Simulation summary

compound	space group	method	result
tetragonal CaRuSb2 (calcium ruthenium antimonide)	P4/nmm, no. 129	r2SCAN	states at Fermi level with spin-orbit coupling 0.46 per eV per atom
orthorhombic AgHF4	Cmcm, no. 63	r²SCAN+rVV10	mean electron mass 2.80 m_e